Calculated properties

[r2SCAN+rVV10] AlN(0001) slab with a mixed top termination of 75% Al–OH and 25% Al–H2O, B atom (bonded to 3 Cl, and to O of the surface) of intact adsorbed BCl3, coverage 1.00 per nm² (remark: the slab has an unscreened polarization field; the surface is metastable, as it has a lower form; a bond of the surface opens): shortest B–Cl bond = 1.91 Å, d_max(B–Cl) = 1.96 Å, adsorbate–surface B–O bond length = 1.35 Å, height above the topmost non-hydrogen atom of the adsorbate-free surface = 1.4 Å